Crystal  Space group  Method  Result
TaFe4Ni  F-43m  r2SCAN meta-GGA  field gradient Vzz (Ta) 0.00 ×10²¹ V/m²; field gradient Vzz (Fe) -5.93 ×10²¹ V/m²; field gradient's asymmetry (Fe) 0.00; field gradient Vzz (Ni) 0.00 ×10²¹ V/m²
Al4TiO8  C2/m  r2SCAN meta-GGA  field gradient Vzz (Ti) -4.67 ×10²¹ V/m²; field gradient's asymmetry (Ti) 0.28; quadrupole coupling size (Ti) 27.9 MHz; highest NQR line (Ti) 5.93 MHz
Y3Ti3Rh9Si2  P-62m  r2SCAN meta-GGA  field gradient Vzz (Y) 4.18 ×10²¹ V/m²; field gradient's asymmetry (Y) 0.06; field gradient Vzz (Ti) -1.65 ×10²¹ V/m²; field gradient's asymmetry (Ti) 0.80; quadrupole coupling size (Ti) 9.83 MHz; highest NQR line (Ti) 1.96 MHz
La4O3N  Pm-3m  r2SCAN meta-GGA  field gradient Vzz (O) 0.50 ×10²¹ V/m²; field gradient's asymmetry (O) 0.00; quadrupole coupling size (O) 0.312 MHz; highest NQR line (O) 0.094 MHz; field gradient Vzz (N) 0.00 ×10²¹ V/m²
La8CoRhIr2  P2/m  r2SCAN meta-GGA  field gradient Vzz (Co) -6.50 ×10²¹ V/m²; field gradient's asymmetry (Co) 0.29; quadrupole coupling size (Co) 66.0 MHz; highest NQR line (Co) 14.0 MHz; field gradient Vzz (Rh) 8.14 ×10²¹ V/m²; field gradient's asymmetry (Rh) 0.86
Y4ScAg5  P4/mmm  r2SCAN meta-GGA  field gradient Vzz (Sc) 1.09 ×10²¹ V/m²; field gradient's asymmetry (Sc) 0.00; quadrupole coupling size (Sc) 5.80 MHz; highest NQR line (Sc) 1.24 MHz
Fr3Ca2H7  I4/mmm  r2SCAN meta-GGA  field gradient Vzz (Ca) -0.62 ×10²¹ V/m²; field gradient's asymmetry (Ca) 0.00; quadrupole coupling size (Ca) 0.613 MHz; highest NQR line (Ca) 0.131 MHz
BaCa2Zn2Sn2  R-3m  r2SCAN meta-GGA  field gradient Vzz (Ba) 0.53 ×10²¹ V/m²; field gradient's asymmetry (Ba) 0.00; quadrupole coupling size (Ba) 3.02 MHz; highest NQR line (Ba) 1.51 MHz; field gradient Vzz (Ca) 0.74 ×10²¹ V/m²; field gradient's asymmetry (Ca) 0.00
Hf4C3As  P63/mmc  r2SCAN meta-GGA  field gradient Vzz (As) -2.92 ×10²¹ V/m²; field gradient's asymmetry (As) 0.00; quadrupole coupling size (As) 22.0 MHz; highest NQR line (As) 11.0 MHz
Pb5(AsO4)3Cl  P63/m  r2SCAN meta-GGA  field gradient Vzz (As) 2.78 ×10²¹ V/m²; field gradient's asymmetry (As) 0.61; quadrupole coupling size (As) 20.9 MHz; highest NQR line (As) 11.1 MHz; field gradient Vzz (Cl) 1.20 ×10²¹ V/m²; field gradient's asymmetry (Cl) 0.00
Cs2SiP2  Ibam  r2SCAN+rVV10  field gradient Vzz (P) 6.40 ×10²¹ V/m²; field gradient's asymmetry (P) 0.80
Zr4MoAl3  P4/mmm  r2SCAN meta-GGA  field gradient Vzz (Mo) 1.46 ×10²¹ V/m²; field gradient's asymmetry (Mo) 0.00; quadrupole coupling size (Mo) 0.777 MHz; highest NQR line (Mo) 0.233 MHz
corundum-type indium oxide  -  r2SCAN meta-GGA  field gradient Vzz (In) 4.52 ×10²¹ V/m²; field gradient's asymmetry (In) 0.00; quadrupole coupling size (In) 84.4 MHz; highest NQR line (In) 14.1 MHz; field gradient Vzz (O) -4.30 ×10²¹ V/m²; field gradient's asymmetry (O) 0.55
Rb2FeIF6  I4/mmm  r2SCAN+U  field gradient Vzz (Rb) 0.61 ×10²¹ V/m²; field gradient's asymmetry (Rb) 0.00; quadrupole coupling size (Rb) 1.98 MHz; highest NQR line (Rb) 0.990 MHz; field gradient Vzz (Fe) 11.6 ×10²¹ V/m²; field gradient's asymmetry (Fe) 0.00
CsPbVS4  P21/m  r2SCAN+rVV10  field gradient Vzz (Cs) 4.03 ×10²¹ V/m²; field gradient's asymmetry (Cs) 0.34; quadrupole coupling size (Cs) 0.335 MHz; highest NQR line (Cs) 0.071 MHz; field gradient Vzz (Pb) 19.3 ×10²¹ V/m²; field gradient's asymmetry (Pb) 0.43
Rb2U3Se8  C2/m  r2SCAN+rVV10  field gradient Vzz (Rb) -2.95 ×10²¹ V/m²; field gradient's asymmetry (Rb) 0.11; quadrupole coupling size (Rb) 9.51 MHz; highest NQR line (Rb) 4.76 MHz
C24H22Cl2N4O6  P-1  r2SCAN+rVV10  field gradient Vzz (Cl) 34.9 ×10²¹ V/m²; field gradient's asymmetry (Cl) 0.12; quadrupole coupling size (Cl) 68.9 MHz; highest NQR line (Cl) 34.6 MHz
Nb2CoSi2  Immm  r2SCAN meta-GGA  field gradient Vzz (Nb) 2.65 ×10²¹ V/m²; field gradient's asymmetry (Nb) 0.70; quadrupole coupling size (Nb) 20.5 MHz; highest NQR line (Nb) 3.28 MHz; field gradient Vzz (Co) 4.06 ×10²¹ V/m²; field gradient's asymmetry (Co) 0.27
Cs2PuF6  P-3m1  r2SCAN+U  field gradient Vzz (Cs) -4.43 ×10²¹ V/m²; field gradient's asymmetry (Cs) 0.04; quadrupole coupling size (Cs) 0.367 MHz; highest NQR line (Cs) 0.079 MHz; field gradient Vzz (F) 3.61 ×10²¹ V/m²; field gradient's asymmetry (F) 0.14
Zr2Pd3Cu2  C2/m  r2SCAN meta-GGA  field gradient Vzz (Zr) 2.51 ×10²¹ V/m²; field gradient's asymmetry (Zr) 0.61; quadrupole coupling size (Zr) 10.7 MHz; highest NQR line (Zr) 3.02 MHz; field gradient Vzz (Cu) 1.44 ×10²¹ V/m²; field gradient's asymmetry (Cu) 0.97
Ba2Ga3Si  P-6m2  r2SCAN meta-GGA  field gradient Vzz (Ba) -2.77 ×10²¹ V/m²; field gradient's asymmetry (Ba) 0.00; quadrupole coupling size (Ba) 15.8 MHz; highest NQR line (Ba) 7.91 MHz; field gradient Vzz (Si) -2.58 ×10²¹ V/m²; field gradient's asymmetry (Si) 0.00
Pt2As  P63/mmc  r2SCAN meta-GGA  field gradient Vzz (As) 0.82 ×10²¹ V/m²; field gradient's asymmetry (As) 0.00; quadrupole coupling size (As) 6.17 MHz; highest NQR line (As) 3.09 MHz
TlSc2PuO8  Cmmm  r2SCAN meta-GGA  field gradient Vzz (Tl) -41.8 ×10²¹ V/m²; field gradient's asymmetry (Tl) 0.54; field gradient Vzz (Sc) 2.82 ×10²¹ V/m²; field gradient's asymmetry (Sc) 0.79; quadrupole coupling size (Sc) 15.0 MHz; highest NQR line (Sc) 3.00 MHz
RbZnPuTe3  Cmcm  r2SCAN+rVV10  field gradient Vzz (Rb) -0.189 ×10²¹ V/m²; field gradient's asymmetry (Rb) 0.33; quadrupole coupling size (Rb) 0.611 MHz; highest NQR line (Rb) 0.311 MHz; field gradient Vzz (Zn) -3.13 ×10²¹ V/m²; field gradient's asymmetry (Zn) 0.47